Calculated properties

rhombohedral As1 S3 Tl3 in R3m by r2SCAN+rVV10 => net magnetic moment μ 0.00 μB per atom
Ag2Re3Se6 in C2/c by DFT-r2SCAN => net magnetic moment μ 0.00 μB per atom
Cs2SiSe3 in C2/m by r2SCAN+rVV10 => net magnetic moment μ 0.00 μB per atom
GdPd2Al3 in P6/mmm by DFT-r2SCAN (remark: the magnetic order is undecided) => net magnetic moment μ 0.00 μB per atom
trigonal B3 Bi1 O6 in P3c1 by DFT-r2SCAN => net magnetic moment μ 0.00 μB per atom
tetragonal Ca1 Mg1 Na2 in P4mm by DFT-r2SCAN => net magnetic moment μ 0.00 μB per atom
tetragonal C1 Pa1 in P4/mmm by r2SCAN+rVV10 => net magnetic moment μ 0.00 μB per atom
rhombohedral C1 Lu1 N1 Si1 in R-3m by DFT-r2SCAN => net magnetic moment μ 0.00 μB per atom
monoclinic ordered Ga₀.₅Al₁.₅O₃ in Cm by DFT-r2SCAN => net magnetic moment μ 0.00 μB per atom
orthorhombic Bi1 Cs6 Te1 in Amm2 by rev-vdW-DF2 => net magnetic moment μ 0.00 μB per atom
monoclinic F3 H1 Pb1 in P2₁/m by r2SCAN+rVV10 => net magnetic moment μ 0.00 μB per atom
hexagonal P1 Pt6 Tl4 in P-6m2 by DFT-r2SCAN => net magnetic moment μ 0.00 μB per atom